Calculated properties

TM predicts that a (001)-oriented film of Ti2As (ca. 14 Å thick, outermost titanium exchanged for vanadium) has a N(E) within ~0.2 eV of EF of 0.776 states/eV per atom.
DFT-r2SCAN predicts that a (110)-oriented film of HfPd2Sn (ca. 9 Å thick, outermost hafnium exchanged for magnesium) has a N(E) within ~0.2 eV of EF of 0.511 states/eV per atom.
r2SCAN+D3(BJ)-ATM predicts that Sr5Si4 (C2/m) has a N(E) within ~0.2 eV of EF of 0.324 states/eV per atom.
DFT-PBEsol gives the (11-20) surface of SrLaAg2Ge2 (P-3m1) (6.8 Å film) a N(E) within ~0.2 eV of EF of 0.805 states/eV per atom.
DFT-PBEsol gives IrCo7Ni2 (C2/m) a N(E) within ~0.2 eV of EF of 1.203 states/eV per atom, a spin polarisation near the Fermi level of -56.48 % and a maximum spin magnetic moment on a single atom of 1.773 μ_B.
DFT-HSE06 gives the (11-20) face of tungsten diboride (R-3m) (4.5 Å thick film) a N(E) within ~0.2 eV of EF of 0.104 states/eV per atom.
HSE06+D3(BJ) predicts that a free-standing 2D crystal of NbSn2S6 (R-3) (2L) has a N(E) within ~0.2 eV of EF of 0.186 states/eV per atom.
DFT-PBEsol gives the (0001) face of Fe3Co4Ge2 (P-3m1) (22.1 Å thick film) a N(E) within ~0.2 eV of EF of 0.559 states/eV per atom, a spin polarisation near the Fermi level of -30.75 % and a maximum spin magnetic moment on a single atom of 2.954 μ_B.
DFT-PBEsol gives the (1 0 0) face of Fe4Pt2Pd3 (C2/m) (12.0 Å thick film) a N(E) within ~0.2 eV of EF of 0.964 states/eV per atom and a maximum spin magnetic moment on a single atom of 3.162 μ_B.
DFT-HSE06 predicts that BaPtPdAl2 (Cmme) has a N(E) within ~0.2 eV of EF of 0.534 states/eV per atom.
DFT-r2SCAN gives the (100) surface of NiZrP2 (P4/nmm) (5.4 Å film) a N(E) within ~0.2 eV of EF of 0.603 states/eV per atom.
DFT-PBEsol predicts that the (11-20) surface of PtB (P-3m1) (9.2 Å film) has a N(E) within ~0.2 eV of EF of 0.270 states/eV per atom.